DFT results

amorphous gallium zinc oxide with an atomic Ga:Zn ratio of 1:2, H atom (neighbours Ga at 1.62 Å (which has 3 O), Zn at 1.97 Å (3 O); nearest O at 2.73 and 2.78 Å) at an O vacancy holding two H (charge 0; as two H on metals; the missing O was bonded to 1 Ga and 3 Zn; nearest metals Ga at 1.8 Å, Zn at 2.1 Å, Zn at 2.2 Å, Zn at 3.1 Å and Zn at 3.2 Å) / LAK on r2SCAN geometries (remark: such values missed their lab check, which had only other elements; a learned potential made the glass; includes a lasting rearrangement of the glass) / ²H quadrupolar coupling constant (C_Q): 0.071 MHz / electric-field-gradient (EFG) asymmetry η: 0.18
antiparallel bilayer MgBr2 with AbC AcB stacking, stacking notation starts at the bottom, capitals mark anions / rev-vdW-DF2 with spin-orbit coupling (remark: not checked against measurements) / V_top − V_bottom (mean electrostatic potential at each layer's atoms): -1.6 mV
hexagonal TaN in P-6m2, cleavage along the (10-10) plane, WC prototype, cleavage through the 1.70 Å interlayer gap, complementary N and Ta terminations / DFT (r2SCAN) (remark: not checked against measurements; the clean faces are a reconstruction, which may need heat to form) / work of cleavage into two relaxed (1×1) surfaces: 4.19 J/m²
antipolar orthorhombic (Pbca) Hf0.5Zr0.5O2 with La on 3.12% of the cation sites and P on 3.12% of the cation sites, stress-free, one quasi-random Hf15Zr15LaPO64 cell / r2SCAN+rVV10 / effective coordination of P atoms: 3.9 / mean bond length of phosphorus atoms: 1.559 angstrom / effective coordination of O atoms: 3.2 / mean bond length of oxygen atoms: 2.102 angstrom